DFT results

FeAu (space group R3̄m), ferromagnetic configuration by DFT-PBEsol -> volume 14.5 Å³/atom
KCN₅O₂ (space group Cc) by DFT-PBEsol -> volume 14.0 Å³/atom
carbon diselenide (CSe₂) (space group Pa3̄), under 3 GPa by rVV10 -> volume 24.2 Å³/atom
RhPt₈ (space group I4/mmm), uniaxial strain ∥ [001]: +1.5% by DFT-PBEsol -> volume 14.9 Å³/atom